DFT results

[DFT-PBEsol] cubic Cu (Fm-3m), Cl adatom on the (111) surface, non-reconstructed (557) slab, terraces 12.4 Å across, Cl at the (100)-type close-packed step, line density 1/(7.6 Å), Cl–Cu bonds: 2 to the step edge, 1 to the terrace: height relative to the unrelaxed step edge = 1.73 Å, lateral distance from the unrelaxed step edge (positive towards the lower terrace) = -0.31 Å, minimum Cl-Cu distance = 2.25 Å
[DFT-PBEsol] Ru (P63/mmc), solute Cu on the (0001) surface, unreconstructed, with the B step (close-packed, with a triangular microfacet), on the vicinal (01-19) surface with terraces 10.5 Å wide on average, between A and B steps in turn, one Cu per 8.1 Å of step, with Cu attached to the step as an adatom: height relative to the unrelaxed step edge = -0.15 Å, lateral distance from the unrelaxed step edge (positive towards the lower terrace) = 2.22 Å, minimum Cu-Ru distance = 2.46 Å